Computed values

* Al2O3 on In3GaZn2O8 (both amorphous), O atom (bonded to 1 H at 0.97 Å and 2 Al at 1.79 to 1.85 Å; bonded to the added H; 3.8 Å into the amorphous Al2O3 from the interface) at an O vacancy with added H (charge +3; 4.7 Å into the amorphous Al2O3 from the interface) in a stack: HSE06 ΔSCF (remark: atoms' shifts narrowly missed their lab check; one small model of the interface; includes a wider rearrangement of the stack; atoms move off their sites; the passivant doesn't stay bonded at the defect) O 1s CLS vs. mean BE inside defect-free a-Al2O3 2.51 eV
* La2O3 on HfO2 (both amorphous), O atom (bonded to 3 La at 2.26 to 2.56 Å; 2.4 Å from the defect's centre; 5.3 Å into the amorphous La2O3 from the interface) at an O vacancy (charge +1; spin moment 1 μB; 3.5 Å into the amorphous La2O3 from the interface) in a stack: r2SCAN ΔSCF on HSE06 geometries (remark: atoms' shifts narrowly missed their lab check; one small model of the interface; the mean of any spin-split line) O 1s CLS vs. mean BE inside defect-free a-La2O3 -0.26 eV
* bare zinc-blende ZnS(110), O atom (bonded to S and Zn of the surface; O-surface S 1.51 Å, O-surface Zn 1.96 Å; one of 2 alike) of reacted O3 (split into 3 × O (on S and Zn)), adsorbed at a surface density of 0.82 × 10¹⁴ per cm²: HSE06 ΔSCF on r2SCAN+rVV10 geometries (remark: not checked against measurements; other products may be lower) ΔBE(O 1s) vs. O bonded to O in O3(g) -5.24 eV
* amorphous In-Ga-Zn oxide (In:Ga:Zn = 3:2:1), O atom (of a hydroxyl; neighbours In at 2.17 Å (which has 6 O), In at 2.19 Å (6 O), In at 2.34 Å (5 O); H at 0.992 Å; 0.99 Å from the defect) at interstitial H (charge -1; as a hydroxyl; nearest metals In at 2.5 Å, In at 2.6 Å, Ga at 2.6 Å, In at 2.6 Å and In at 2.8 Å): HSE06 ΔSCF on r2SCAN geometries (remark: a learned potential made the glass; it may ionize in a larger cell; metals trap two of the electrons, and in HSE06 such forms are almost never as stable as charge +1; without the cell's charged background, about 0.2 eV higher per unit of positive charge) O 1s binding energy relative to the average for oxygen in the defect-free film 0.98 eV
* amorphous InGaZnO_x (In/Ga/Zn molar ratio 4/1/1), O atom (of a hydroxyl; neighbours In at 2.14 Å (which has 5 O), Zn at 2.21 Å (4 O), In at 2.27 Å (6 O); H at 0.984 Å; 0.98 Å from the defect) at interstitial H (charge -1; as a hydroxyl; nearest metals In at 2.4 Å, Ga at 2.5 Å, In at 2.5 Å, In at 2.6 Å and Zn at 2.7 Å): LAK ΔSCF on r2SCAN geometries (remark: a learned potential made the glass; it may ionize in a larger cell; metals trap two of the electrons, and in HSE06 such forms are almost never as stable as charge +1; includes a lasting rearrangement of the glass; without the cell's charged background, about 0.2 eV higher per unit of positive charge) O 1s binding energy relative to the average for oxygen in the defect-free film 2.07 eV
* amorphous In-Zn oxide (In:Zn = 5:1), O atom (neighbours In at 2.10 Å (which has 5 O), In at 2.17 Å (6 O), In at 2.24 Å (6 O), In at 2.26 Å (6 O)), defect-free, quenched sample 4: HSE06 ΔSCF on r2SCAN geometries (remark: not checked against measurements; a learned potential made the glass) O 1s binding energy relative to the average for oxygen in the defect-free film 0.02 eV
* amorphous In-Zn mixed oxide with a molar In-to-Zn ratio of 1:5, O atom (neighbours Zn at 1.95 Å (which has 4 O), In at 2.11 Å (6 O), In at 2.14 Å (6 O); 3.74 Å from the defect) at an O vacancy with one H 2.7 Å away (charge -1; as H on metal; the missing O was bonded to 4 Zn; the metals nearest to the vacant site are Zn at 1.6 Å, Zn at 1.7 Å, Zn at 1.7 Å, Zn at 2.8 Å and Zn at 3.1 Å): LAK ΔSCF on r2SCAN geometries (remark: not checked against measurements; a learned potential made the glass; metals trap two of the electrons, and in HSE06 such forms are almost never as stable as charge +1; without the cell's charged background, about 0.2 eV higher per unit of positive charge) O 1s binding energy relative to the average for oxygen in the defect-free film -0.53 eV
* amorphous InGaZnO_x (In/Ga/Zn molar ratio 2/1/3), O atom (neighbours Ga at 1.87 Å (which has 5 O), Zn at 1.95 Å (4 O), In at 2.03 Å (5 O); 2.87 Å from the defect) at interstitial H (charge -1; as H on metal; nearest metals Zn at 1.5 Å, Zn at 1.8 Å, Zn at 1.9 Å, Zn at 2.9 Å and Zn at 3.4 Å): HSE06 ΔSCF on r2SCAN geometries (remark: not checked against measurements; a learned potential made the glass; usually not the lowest form at this charge; includes a lasting rearrangement of the glass; without the cell's charged background, about 0.2 eV higher per unit of positive charge) O 1s binding energy relative to the average for oxygen in the defect-free film -0.48 eV
* amorphous InGaZnO_x (In/Ga/Zn molar ratio 1/3/2), O atom (of a hydroxyl; neighbours Zn at 2.01 Å (which has 4 O), In at 2.21 Å (5 O), Zn at 2.23 Å (4 O); H at 0.971 Å; 0.97 Å from the defect) at interstitial H (charge +1; as a hydroxyl; nearest metals Zn at 2.4 Å, In at 2.5 Å, Zn at 2.6 Å, Ga at 2.8 Å and Zn at 3.5 Å): HSE06 ΔSCF on r2SCAN geometries (remark: a learned potential made the glass; without the cell's charged background, about 0.2 eV higher per unit of positive charge) O 1s binding energy relative to the average for oxygen in the defect-free film 1.49 eV
* m-hafnia, pair made of an Y-on-Hf substitution and a W-on-Hf substitution, charge +1, atom: O with 1 W at 1.86 Å, 1 Hf at 2.20 Å and 1 Y at 2.37 Å, 1.9 Å from the defect: PBEsol ΔSCF on r2SCAN geometries (remark: such values missed their lab check) O 1s XPS chemical shift vs. the equivalent site in the defect-free crystal 0.78 eV, O 1s XPS chemical shift vs. the mean of all oxygen sites in the defect-free crystal 0.55 eV
* SiO2/4H-SiC(11-20), O atom (bonded to 3 Si at 1.79 to 1.84 Å; 0.3 Å from the defect's centre; 1.0 Å into the 4H-SiC from the interface) at a C vacancy (charge +2; 0.8 Å into the 4H-SiC from the interface) in a stack: r2SCAN ΔSCF on HSE06 geometries (remark: atoms' shifts narrowly missed their lab check; one small model of the interface; atoms move off their sites; includes this model's interface dipole) O 1s CLS vs. mean BE inside defect-free a-SiO2 1.88 eV
* W(001)/orthorhombic Hf0.5Zr0.5O2/W(001) stack, O atom (bonded to 2 Hf at 2.12 to 2.26 Å and 2 Zr at 2.17 to 2.23 Å; 3.6 Å from the defect's centre; 4.1 Å into the orthorhombic Hf0.5Zr0.5O2 from the electrode's outer plane that the polarization points towards) at interstitial H (1.4 Å outside the electrode's outer plane that the polarization points towards) in a stack: PBEsol ΔSCF on r2SCAN geometries (remark: atoms' shifts narrowly missed their lab check; one small model of the interface) change in the same atom's O 1s binding energy on introducing the defect 0.05 eV, initial-state O 1s binding energy shift relative to the same atom in the defect-free structure 0.03 eV, core-hole screening contribution to the O 1s shift with respect to the same atom in the absence of the defect 0.02 eV